Calculated properties

crystal	system	functional	remark	mean effective coordination number (ECoN) of Sn	average Sn bond length [Å]	average Bader charge on the tin atoms [e]	mean Δ(bond vector) far from dopants [Å]
substrate-free ZrO$_2$ film 6 cation layers thick, cut parallel to the (001) plane of the monoclinic P21/c crystal	2×1 cell, bare, 1 Sn_Zr per 54 Å² cell, dopants in the second cation layer	r2SCAN+rVV10	not checked against measurements	5.7	2.057	2.55	0.01